Formula; Case; Functional; Remark; Result
missing O atom with added F near the Al2O3-on-In-terminated-InP(001) interface; 0.1 Å into the amorphous Al2O3 from interface 1, the upper cation-terminated (001) face of InP against Al2O3; HSE06; "one site in one model; includes a wider rearrangement of the stack; not checked against measurements"; "passivation reaction energy (negative if exothermic) exchanging atoms with F2 molecules (Fermi level at mid-gap of InP) -5.60 eV; passivation reaction energy (negative if exothermic) from HF, releasing 1/2 H2 (Fermi level at mid-gap of InP) -2.69 eV"
missing O atom with F added, near the boundary of amorphous Al2O3 on amorphous SiO2; z = 5.2 Å into amorphous Al2O3, with z = 0 at interface 1; r2SCAN; "one site in one model; a nearby site is lower; a lower state of another sort isn't counted; includes a wider rearrangement of the stack; a lower structure may be missing; not checked against measurements"; "passivation reaction energy (negative if exothermic) exchanging atoms with F2 molecules (Fermi level at mid-gap of amorphous Al2O3) -5.38 eV; passivation reaction energy (negative if exothermic) from HF, releasing 1/2 H2 (Fermi level at mid-gap of amorphous Al2O3) -2.57 eV"